DFT results

Mg2Zn5O7 (#160); rigid-ion Morse (force field); shear modulus (Hill average): 35.48 GPa; Young's modulus (Hill average): 98.25 GPa; elastic constant C11: 212.4 GPa; elastic constant C12: 115.7 GPa; elastic constant C13: 98.16 GPa; elastic constant C33: 229.7 GPa